First-principles data

* fluorinated monoclinic HfO2(-111), with 18.3 F per nm², F atom (bonded to Xe) of intact adsorbed XeF2, coverage 0.76 per nm²: r2SCAN ΔSCF on r2SCAN+rVV10 geometries (remark: its lab check passed, but had no case like this; the surface is metastable, as it has a lower form; a bond of the surface opens; less sure, as electrons probably drifted into a level that the hole pulls down) core-level F 1s binding energy (from the vacuum level of the adsorbate-free surface, calibrated to one measured line) 692.20 eV
* NH-terminated TiN(111) (1 ML of NH on the sites of the next N layer), F atom (bonded to Ti of the surface) of reacted NF3 (split into F2HN (with H from the slab, with no bond to the surface) and F (on Ti)), adsorbed at a surface density of 1.08 × 10¹⁴ per cm²: PBEsol ΔSCF on r2SCAN+rVV10 geometries (remark: its lab check passed, but had no case like this; an idealized termination; other products may be lower) core-level F 1s binding energy (from the Fermi level, calibrated to one measured line) 684.95 eV